DFT results

r2SCAN + SOC gives Y$_{2}$RhSbO$_{7}$ [Imma, no. 74] a spin-splitting energy ΔE (VB) of 0.00 meV, a k-linear spin-splitting coefficient of the valence band of 0.00 eV Å, a spin splitting of the conduction band of 0.00 meV and a conduction-band spin-splitting coefficient α of 0.00 eV Å. r2SCAN + SOC gives CsRb3I4 [Cmmm] a spin-splitting energy ΔE (VB) of 0.00 meV, a k-linear spin-splitting coefficient of the valence band of 0.00 eV Å, a spin splitting of the conduction band of 0.00 meV and a conduction-band spin-splitting coefficient α of 0.00 eV Å. r2SCAN + SOC gives Pb3In2Cl8 [C2/m] a spin-splitting energy ΔE (VB) of 0.00 meV, a k-linear spin-splitting coefficient of the valence band of 0.00 eV Å, a spin splitting of the conduction band of 0.00 meV and a conduction-band spin-splitting coefficient α of 0.00 eV Å. r2SCAN + SOC gives Ag2ZnBr2Cl2 [Pmn21] a spin-splitting energy ΔE (VB) of 6 meV, a k-linear spin-splitting coefficient of the valence band of 0.08 eV Å and a spin splitting of the conduction band of 0.00 meV. r2SCAN + SOC gives C$_{8}$H$_{12}$O$_{8}$Si [P$\bar{4}$2$_{1}$c, no. 114] a spin-splitting energy ΔE (VB) of 0.00 meV and a spin splitting of the conduction band of 0.00 meV. r2SCAN + SOC gives ordered Sn$_{0.25}$Ge$_{0.75}$O$_{2}$ [Immm, no. 71] a spin-splitting energy ΔE (VB) of 0.00 meV, a k-linear spin-splitting coefficient of the valence band of 0.00 eV Å, a spin splitting of the conduction band of 0.00 meV and a conduction-band spin-splitting coefficient α of 0.00 eV Å. r2SCAN + SOC predicts that CaCd$_{2}$TeO$_{6}$ [P2$_{1}$/c, no. 14] has a spin-splitting energy ΔE (VB) of 0.00 meV, a k-linear spin-splitting coefficient of the valence band of 0.00 eV Å, a spin splitting of the conduction band of 0.00 meV and a conduction-band spin-splitting coefficient α of 0.00 eV Å. r2SCAN + SOC gives K$_{2}$ZnTiSe$_{4}$ [I$\bar{4}$, no. 82] a spin-splitting energy ΔE (VB) of 9 meV and a spin splitting of the conduction band of 0.00 meV. r2SCAN + SOC predicts that C$_{6}$H$_{4}$BrCu$_{2}$N$_{5}$ [Cc, no. 9] has a spin-splitting energy ΔE (VB) of 29 meV, a k-linear spin-splitting coefficient of the valence band of 0.18 eV Å and a spin splitting of the conduction band of 0.00 meV. r2SCAN + SOC gives TeSO$_{4}$ [Ima2, no. 46] a spin-splitting energy ΔE (VB) of 10 meV and a spin splitting of the conduction band of 160 meV. r2SCAN + SOC gives (H$_{3}$O)Br·2H$_{2}$O [P1, no. 1] a spin-splitting energy ΔE (VB) of 6 meV and a spin splitting of the conduction band of 0.00 meV. r2SCAN + SOC predicts that C12H16N6O10 [P-1] has a spin-splitting energy ΔE (VB) of 0.00 meV, a k-linear spin-splitting coefficient of the valence band of 0.00 eV Å, a spin splitting of the conduction band of 0.00 meV and a conduction-band spin-splitting coefficient α of 0.00 eV Å. r2SCAN + SOC gives LaScO2Te [Cmcm] a spin-splitting energy ΔE (VB) of 0.00 meV, a k-linear spin-splitting coefficient of the valence band of 0.00 eV Å, a spin splitting of the conduction band of 0.00 meV and a conduction-band spin-splitting coefficient α of 0.00 eV Å. r2SCAN + SOC gives Rb$_{2}$Li$_{14}$Pb$_{3}$O$_{14}$ [Immm, no. 71] a spin-splitting energy ΔE (VB) of 0.00 meV, a k-linear spin-splitting coefficient of the valence band of 0.00 eV Å, a spin splitting of the conduction band of 0.00 meV and a conduction-band spin-splitting coefficient α of 0.00 eV Å. r2SCAN + SOC gives InSeCl [P2$_{1}$/c, no. 14] a spin-splitting energy ΔE (VB) of 0.00 meV, a k-linear spin-splitting coefficient of the valence band of 0.00 eV Å, a spin splitting of the conduction band of 0.00 meV and a conduction-band spin-splitting coefficient α of 0.00 eV Å. r2SCAN + SOC predicts that AuInTe$_{2}$ [P$\bar{1}$, no. 2] has a spin-splitting energy ΔE (VB) of 0.00 meV, a k-linear spin-splitting coefficient of the valence band of 0.00 eV Å, a spin splitting of the conduction band of 0.00 meV and a conduction-band spin-splitting coefficient α of 0.00 eV Å. r2SCAN + SOC predicts that RbK2Tl3I6 [#12] has a spin-splitting energy ΔE (VB) of 0.00 meV, a k-linear spin-splitting coefficient of the valence band of 0.00 eV Å, a spin splitting of the conduction band of 0.00 meV and a conduction-band spin-splitting coefficient α of 0.00 eV Å. r2SCAN + SOC predicts that Fr2Ni3S4 [Fmmm] has a spin-splitting energy ΔE (VB) of 0.00 meV, a k-linear spin-splitting coefficient of the valence band of 0.00 eV Å, a spin splitting of the conduction band of 0.00 meV and a conduction-band spin-splitting coefficient α of 0.00 eV Å. r2SCAN + SOC gives C$_{12}$H$_{8}$N$_{2}$O$_{6}$U [Cc, no. 9] a spin-splitting energy ΔE (VB) of 14 meV and a spin splitting of the conduction band of 8 meV. r2SCAN + SOC gives TlLaSiS$_{4}$ [P2$_{1}$, no. 4] a spin-splitting energy ΔE (VB) of 18 meV, a k-linear spin-splitting coefficient of the valence band of 0.14 eV Å, a spin splitting of the conduction band of 0.00 meV and a conduction-band spin-splitting coefficient α of 0.07 eV Å. r2SCAN + SOC predicts that CsLiThSe$_{3}$ [Cmcm, no. 63] has a spin-splitting energy ΔE (VB) of 0.00 meV, a k-linear spin-splitting coefficient of the valence band of 0.00 eV Å, a spin splitting of the conduction band of 0.00 meV and a conduction-band spin-splitting coefficient α of 0.00 eV Å. r2SCAN + SOC predicts that CsOsO3N [Pnma] has a spin-splitting energy ΔE (VB) of 0.00 meV, a k-linear spin-splitting coefficient of the valence band of 0.00 eV Å, a spin splitting of the conduction band of 0.00 meV and a conduction-band spin-splitting coefficient α of 0.00 eV Å. r2SCAN + SOC gives CsAgPdBr$_{6}$ [P312, no. 149] a spin-splitting energy ΔE (VB) of 21 meV and a spin splitting of the conduction band of 1 meV. r2SCAN + SOC gives CsNa$_{2}$VO$_{4}$ [I$\bar{4}$2m, no. 121] a spin-splitting energy ΔE (VB) of 0.00 meV and a spin splitting of the conduction band of 0.00 meV.